First-principles data

Within DFT (r2SCAN), magnesium replacing molybdenum at a (112)[1$\bar{1}$0] symmetrical tilt boundary in C11b MoSi$_{2}$ (2.44 solute atoms per nm²) is found to have a minimum Mg-Si distance of 2.69 Å, a Bader-analysis charge state of the magnesium solute (negative = electrons gained) of 1.63 e and a grain boundary expansion relative to the clean boundary, measured along the boundary normal of 0.20 Å. Within DFT (r2SCAN), magnesium on the Co sublattice at the Σ11 (113)[1$\bar{1}$0] symmetric tilt grain boundary in fluorite CoSi$_{2}$ (1.07 solute atoms per nm²) is found to have a minimum Mg-Si distance of 2.50 Å, a minimum Mg-Co distance of 2.60 Å and a grain boundary expansion relative to the clean boundary, measured along the boundary normal of 0.02 Å.